Calculated properties

formula	space group	system	functional	remark	highest-frequency Γ mode without LO–TO splitting [cm^-1]	experimental value
Zr$_2$AgAl$_3$	R$\bar{3}$m	-	EAM (force field)	without LO-TO splitting	382	-
Zn$_3$Se$_2$Te	Pmm2	-	PET-OMat-S (machine-learned potential)	without LO-TO splitting	216	-
LuCuOTe	P4/nmm	-	SevenNet-0 (machine-learned potential)	without LO-TO splitting	450	-
BaSrGe	F-43m	on the lattice of BaSrSi	PET-OMAD-S (machine-learned potential)	without LO-TO splitting	117	-
W$_3$MoS$_3$Se$_5$	P3m1	at 4.5 GPa	rVV10	without LO-TO splitting	408	-
TaNbV$_4$	F$\bar{4}$3m	-	MACE-MPA-0 (machine-learned potential)	without LO-TO splitting	232	-
Sc2WMo	P4mm	-	PET-OMat-S (machine-learned potential)	without LO-TO splitting	244	-
In$_7$As$_3$Sb$_4$	R3m	-	GGA-PBEsol	without LO-TO splitting	207	-
Hg$_2$Te$_2$Se$_3$S	Cm	+1.5% biaxial strain parallel to (001), zero out-of-plane strain	r²SCAN+D3(BJ)	without LO-TO splitting	305	-
CuMnAs	P4/nmm	(001) in-plane biaxial strain of -1%	GGA-PBEsol	not the ground state; without LO-TO splitting	257	-
CaC$_4$Se$_4$	I4$_1$/amd	-	SevenNet-0+D3(BJ) (machine-learned potential)	without LO-TO splitting	1943	-
SrAuSb	P$\bar{6}$m2	-0.8% [11$\bar{2}$0] uniaxial strain	r²SCAN	without LO-TO splitting	153	-
PtAl4	I4/mmm	-	r²SCAN	without LO-TO splitting	347	-
Sc$_3$YAl$_8$	P3m1	-	PET-OMat-S (machine-learned potential)	without LO-TO splitting	431	-
MgScZr$_2$N	P4/mmm	-	GGA-PBEsol	without LO-TO splitting	530	-
Ag4TeS7	P1	+2.4% biaxial strain in the (001) plane	r²SCAN	without LO-TO splitting	434	-
wurtzite BeO	P6$_3$mc	-2.25% [0001] uniaxial strain	GGA-PBEsol	without LO-TO splitting	880	unstrained BeO (bromellite, P63mc): highest zone-centre phonon 1097 cm⁻¹ (Raman)
thortveitite-type Y$_2$Si$_2$O$_7$	-	(001) in-plane biaxial strain of +2%	GGA-PBEsol	without LO-TO splitting	1030	-
TaVC	P31m	-	GGA-PBEsol	without LO-TO splitting	708	-
Na$_2$LiOCl	P4/mmm	-	PET-MAD-S 1.6 (machine-learned potential)	without LO-TO splitting	701	-
Pt$_2$S$_2$ClF$_3$	P1	-	rVV10	without LO-TO splitting	582	-
Rb2SCl4I2	I4/mmm	-	GGA-PBEsol	without LO-TO splitting	298	-
Ru$_2$Al$_3$	I4/mmm	+1% [100] uniaxial strain	GGA-PBEsol	without LO-TO splitting	413	-
Na$_2$TiCl$_6$	P$\bar{3}$m1	-	PET-OMat-S (machine-learned potential)	doubtful: it relaxed to a cell whose proportions differ from the given one's by over 8%; without LO-TO splitting	339	-
TaTi$_3$Si$_4$	Pmm2	-	PET-OMat-S (machine-learned potential)	without LO-TO splitting	403	-
BeCdSe$_2$	Cm	at 1 GPa	GGA-PBEsol	without LO-TO splitting	512	-
TiGe	P213	-	MACE-MPA-0 (machine-learned potential)	without LO-TO splitting	276	-
ZrTiV$_4$	F$\bar{4}$3m	-	PET-OMat-S (machine-learned potential)	without LO-TO splitting	279	-
Mn3N	P6322	-	GGA-PBEsol	not the ground state; without LO-TO splitting	636	-
Nb$_5$Ga	P2/m	+1.5% strain along the [100] axis, no transverse cell relaxation	GGA-PBEsol	doubtful: it relaxed to a cell whose proportions differ from the given one's by over 8%; without LO-TO splitting	235	-
TiNbVW	F$\bar{4}$3m	+1.5% biaxial strain parallel to (001), zero out-of-plane strain	vdW-DF3-opt2	without LO-TO splitting	226	-
ScGaAlN$_3$	I4mm	at 7.5 GPa	GGA-PBEsol	without LO-TO splitting	736	-